Simulation summary

Compound; Space group; Functional; Mean net atomic charge of Ni from Bader analysis [e]; Mean net atomic charge of Pd from Bader analysis [e]; Mean net atomic charge of Se from Bader analysis [e]
cubic Ni2PdSe4; #227; r2SCAN; 0.50; 0.11; -0.28